compound	symmetry	case	functional	remark	result
Ge$_{4}$SiSn$_{3}$	Amm2	Vac$_\text{Sn}^{×}$ center (next to 2 Ge, 1 Si and 1 Sn), simulation box of 32 atoms	r²SCAN+D3(BJ)	doubtful: a label or description may not fit the structure that was computed	N(E) within ~0.4 eV of E$_{F}$ 0.201 states/eV per atom
La$_{8}$Sb$_{5}$Si	I$\bar{4}$	-	GGA-PBEsol	-	N(E) within ~0.4 eV of E$_{F}$ 0.867 states/eV per atom
PdCu4	P42/m	-	r²SCAN	-	N(E) within ~0.4 eV of E$_{F}$ 0.298 states/eV per atom
Bi$_{2}$In$_{2}$Te$_{5}$	P$\bar{3}$m1	Pb$_\text{In}$ center, site fraction 1/8	OFR2	doubtful	N(E) within ~0.4 eV of E$_{F}$ 0.351 states/eV per atom
Pt$_{7}$Sc	Fm$\bar{3}$m	Sc$_\text{Pt}^{×}$ center (next to 12 Pt), simulation box of 32 atoms	r²SCAN+SOC	-	N(E) within ~0.4 eV of E$_{F}$ 0.872 states/eV per atom
Pt$_{6}$SnTi	P4/mmm	-	r²SCAN	-	N(E) within ~0.4 eV of E$_{F}$ 0.409 states/eV per atom
Mn$_{2}$Pd$_{4}$SbSn	R$\bar{3}$m	Cd$_\text{Sb}$ center, site fraction 1/4	r²SCAN	-	N(E) within ~0.4 eV of E$_{F}$ 0.386 states/eV per atom; spin polarisation of the electronic states near the Fermi level -10.46 %; total spin magnetic moment of the cell 35.39 μ_B; highest spin magnetic moment among all atomic sites 4.307 μ_B
Mo$_{7}$Ta	R$\bar{3}$m	vanadium dopant on a Mo site (site 2 of 4), site fraction 1/28	r²SCAN+SOC	-	N(E) within ~0.4 eV of E$_{F}$ 0.480 states/eV per atom
Al$_{6}$CuNi$_{3}$	P3m1	-	r²SCAN+rVV10	-	N(E) within ~0.4 eV of E$_{F}$ 0.215 states/eV per atom
hexagonal Sb2Te	P-3m1	Ti substituting for Sb (site 2 of 3), 1 in 24	r²SCAN+D3(BJ)	-	N(E) within ~0.4 eV of E$_{F}$ 0.213 states/eV per atom; spin polarisation of the electronic states near the Fermi level 40.56 %; total spin magnetic moment of the cell 1.276 μ_B; highest spin magnetic moment among all atomic sites 1.070 μ_B
Mg2Hf2Pt3	R3m	Pb substituting for Mg (13-fold site), 1 in 8	r²SCAN-L	-	N(E) within ~0.4 eV of E$_{F}$ 0.424 states/eV per atom
CoCu$_{2}$Ni	P3m1	-	GGA-PBEsol	-	N(E) within ~0.4 eV of E$_{F}$ 0.868 states/eV per atom; spin polarisation of the electronic states near the Fermi level -56.75 %; highest spin magnetic moment among all atomic sites 1.653 μ_B
Cu$_{4}$InMg	F$\bar{4}$3m	Zn$_\text{In}$ center, site fraction 1/4	SG4	-	N(E) within ~0.4 eV of E$_{F}$ 0.399 states/eV per atom
AgAl	P2$_{1}$/m	Ne$_\text{i}^{×}$ center, simulation box of 32 atoms	r²SCAN	-	N(E) within ~0.4 eV of E$_{F}$ 0.221 states/eV per atom
Au$_{2}$CaMg$_{4}$	P4$_{2}$/mnm	-	r²SCAN+SOC	-	N(E) within ~0.4 eV of E$_{F}$ 0.390 states/eV per atom
NZr$_{6}$	C2/m	P$_\text{N}$ center, site fraction 1/4	GGA-PBEsol	-	N(E) within ~0.4 eV of E$_{F}$ 0.978 states/eV per atom